First-principles data

Q: What does r²SCAN give for Pt<sub>Zn</sub> in kesterite-type SnZnCu<sub>2</sub>S<sub>4</sub> (1 in 4) (remark: doubtful: the moment doesn't fit the electron count, so bands are partly filled on this k-mesh)?
A: The total magnetic moment per cell is 0.603 μ_B and the largest atomic spin magnetic moment is 0.187 μ_B.

Q: What does HSE give for Ga substituting for Zn (site 2 of 4) in Mg2Zn4S5Se [Cm] (1 in 12) (remark: doubtful)?
A: The total magnetic moment per cell is 1 μ_B.

Q: What does r²SCAN+D3(BJ)-ATM give for Se<sub>Br</sub> in a sheet of ScBr<sub>3</sub> (16.7% Se)?
A: The total magnetic moment per cell is 1 μ_B and the largest atomic spin magnetic moment is 0.641 μ_B.

Q: What does r²SCAN give for Br substituting for O (site 2 of 3) in Al4CO4 [Cmc21] (1 in 16)?
A: The total magnetic moment per cell is 1 μ_B and the largest atomic spin magnetic moment is 0.098 μ_B.

Task: estimate the PBEsol+SOC result for Cu<sub>Ge</sub> (5-fold site) in CaGe<sub>2</sub>O<sub>5</sub> [Pbam, No. 55] (1 in 8).
Answer: total magnetic moment per cell 1 μ_B, largest atomic spin magnetic moment 0.511 μ_B and magnitude of the largest atomic orbital magnetic moment 0.009 μ_B

Task: estimate the r²SCAN result for Pb<sub>Al</sub> (site 4 of 6) in ordered Ga<sub>0.25</sub>Al<sub>0.75</sub>As [R3m, No. 160] (1 in 18) (remark: doubtful).
Answer: total magnetic moment per cell 0.250 μ_B and largest atomic spin magnetic moment 0.027 μ_B

Q: What does GGA-PBEsol give for Cd<sub>Mn</sub> in Al<sub>5</sub>Mn<sub>2</sub>V [I4/mmm, No. 139] (1 in 8) (remark: doubtful)?
A: The total magnetic moment per cell is 13.55 μ_B.

Q: What does vdW-DF-cx give for V<sub>Zn</sub> (q = 0) (site 2 of 4) in Zn<sub>7</sub>SSe<sub>6</sub> [Imm2, No. 44] (28-atom cell) (remark: doubtful)?
A: The total magnetic moment per cell is 0.189 μ_B and the largest atomic spin magnetic moment is 0.053 μ_B.

Q: What does GGA-PBEsol give for Ru<sub>Zn</sub> (site 2 of 2) in 4H-ZnS (1 in 16)?
A: The total magnetic moment per cell is 2 μ_B and the largest atomic spin magnetic moment is 1.094 μ_B.

Task: estimate the HSE result for V<sub>K</sub> (q = 0) in RuK<sub>2</sub>F<sub>6</sub> [P-3m1, No. 164] (27-atom cell).
Answer: total magnetic moment per cell 7 μ_B and largest atomic spin magnetic moment 1.543 μ_B

Q: What does r²SCAN+D3(BJ)-ATM give for As<sub>O</sub> (2-fold site) in palmierite-type Nb<sub>2</sub>Ba<sub>3</sub>O<sub>8</sub> (1 in 16)?
A: The total magnetic moment per cell is 1 μ_B and the largest atomic spin magnetic moment is 0.405 μ_B.

Q: What does r²SCAN give for Fe<sub>Ga</sub> (site 5 of 5) in Al<sub>2</sub>Ga<sub>5</sub>ScN<sub>8</sub> [Cm, No. 8] (1 in 10)?
A: The total magnetic moment per cell is 5 μ_B and the largest atomic spin magnetic moment is 3.756 μ_B.

Task: estimate the optB88-vdW result for N<sub>S</sub> (site 1 of 5) in PtSn<sub>3</sub>S<sub>5</sub>Se<sub>3</sub> [Pm, No. 6] (1 in 10).
Answer: total magnetic moment per cell 0.953 μ_B and largest atomic spin magnetic moment 0.476 μ_B

Q: What does HLE17 give for a neutral Cd vacancy (next to 2 Se and 2 Te) in Cd8SSe2Te5 [Pmm2] (32-atom cell) (remark: doubtful: the moment doesn't fit the electron count, so bands are partly filled on this k-mesh)?
A: The total magnetic moment per cell is 1.578 μ_B and the largest atomic spin magnetic moment is 0.331 μ_B.

Q: What does DD-r²SCANH give for V<sub>Rh</sub> (q = 0) in Zn<sub>4</sub>RhSc [F-43m, No. 216] (24-atom cell) (remark: doubtful)?
A: The total magnetic moment per cell is 0.250 μ_B and the largest atomic spin magnetic moment is 0.051 μ_B.

Task: estimate the EV93 result for Ru substituting for Nb in monoclinic AlNbO4 [C2/m] (1 in 6).
Answer: total magnetic moment per cell 3.001 μ_B and largest atomic spin magnetic moment 1.834 μ_B

Task: estimate the GGA-PBEsol result for V<sub>Al</sub> (q = 0) (site 4 of 6) in Al<sub>6</sub>NP<sub>4</sub>As [Pm, No. 6] (48-atom cell) (remark: doubtful).
Answer: total magnetic moment per cell 0.256 μ_B and largest atomic spin magnetic moment 0.027 μ_B

Task: estimate the PBEsol+D3(BJ) result for Bi<sub>S</sub> in Cd<sub>5</sub>MgSTe<sub>5</sub> [P3m1, No. 156] (1 in 4).
Answer: total magnetic moment per cell 1 μ_B and largest atomic spin magnetic moment 0.445 μ_B

Q: What does r²SCAN give for N<sub>O</sub> (site 5 of 8) in GaSc<sub>3</sub>Mg<sub>2</sub>O<sub>8</sub> [Cm, No. 8] (1 in 16)?
A: The total magnetic moment per cell is 1 μ_B and the largest atomic spin magnetic moment is 0.692 μ_B.

Q: What does r²SCAN give for As<sub>Al</sub> in AlMn [Pm-3m, No. 221] (1 in 16) (remark: doubtful)?
A: The total magnetic moment per cell is 51.6 μ_B.

Q: What does GGA-PBEsol give for As<sub>S</sub> (next to 2 Ac and 1 Y) in YAcCs<sub>2</sub>S<sub>4</sub> [P2/m, No. 10] (1 in 16)?
A: The total magnetic moment per cell is 1 μ_B and the largest atomic spin magnetic moment is 0.504 μ_B.

Q: What does LDA give for Cd substituting for Ge in α-quartz GeO2 [P3121] (16.7% Cd)?
A: The total magnetic moment per cell is 2 μ_B and the largest atomic spin magnetic moment is 0.548 μ_B.

Task: estimate the r²SCAN+rVV10 result for Ga<sub>Sn</sub> (site 1 of 2) in PtSn<sub>2</sub>S<sub>3</sub>Se<sub>3</sub> [P3m1, No. 156] (25% Ga) (remark: doubtful).
Answer: total magnetic moment per cell 0.163 μ_B and largest atomic spin magnetic moment 0.093 μ_B

Q: What does optB88-vdW give for Br<sub>O</sub> (site 2 of 4) in α-Ta<sub>2</sub>SrO<sub>6</sub> (1 in 24) (remark: doubtful: the moment doesn't fit the electron count, so bands are partly filled on this k-mesh)?
A: The total magnetic moment per cell is 0.748 μ_B and the largest atomic spin magnetic moment is 0.217 μ_B.